| Crystal | Symmetry | Theory | Atomic volume [Å³/atom] |
|---|---|---|---|
| orthorhombic Ca4BiSbTe | I212121, orthorhombic | optB86b-vdW | 30 |
| YBiO4 | P21/c | r²SCAN | 13 |